Calculated properties

Rb3BiU3Se8 (space group R-3m, No. 166); r2SCAN+rVV10; sizes of spin moments (with spin-orbit coupling, U): 2.32 μB; net spin moment (with spin-orbit coupling): 7.65 μB per formula unit
SrAg2PuF8 (space group Pmmm, No. 47); r2SCAN+U; sizes of spin moments (with spin-orbit coupling, Pu): 3.41 μB
CsGdHgTe3 (space group Cmcm, No. 63); r2SCAN+rVV10; sizes of spin moments (with spin-orbit coupling, Gd): 7.00 μB
EuY2TaO7 (space group Cmcm); DFT-r2SCAN; sizes of spin moments (with spin-orbit coupling, Eu): 5.98 μB; net spin moment (with spin-orbit coupling): 5.98 μB per formula unit
TlRhF5 (space group C2/c, No. 15); DFT-r2SCAN; sizes of spin moments (with spin-orbit coupling, Rh): 0.54 μB
YbPdAs (space group P-62m, No. 189); DFT-r2SCAN; sizes of spin moments (with spin-orbit coupling, Yb): 0.23 μB; net spin moment (with spin-orbit coupling): 0.27 μB per formula unit
MnTe2 (space group Pnnm, No. 58); DFT-r2SCAN; sizes of spin moments (with spin-orbit coupling, Mn): 4.34 μB
UCm6O12 (space group R-3, No. 148); DFT-r2SCAN; sizes of spin moments (with spin-orbit coupling, Cm): 6.14 μB
Mn3Ir (space group P4/mmm); DFT-r2SCAN; sizes of spin moments (with spin-orbit coupling, Mn): 3.67 μB; net spin moment (with spin-orbit coupling): 3.71 μB per formula unit
Tl2Cr2TaSe6 (space group C2/m, No. 12); r2SCAN+rVV10; sizes of spin moments (with spin-orbit coupling, Cr): 3.05 μB; sizes of spin moments (with spin-orbit coupling, Ta): 0.45 μB; net spin moment (with spin-orbit coupling): 6.96 μB per formula unit
PbFePa2O8 (space group I-4, No. 82); DFT-r2SCAN; sizes of spin moments (with spin-orbit coupling, Fe): 3.79 μB; net spin moment (with spin-orbit coupling): 4.56 μB per formula unit
K3La2PaS6 (space group C2/m, No. 12); r2SCAN+rVV10; sizes of spin moments (with spin-orbit coupling, Pa): 0.98 μB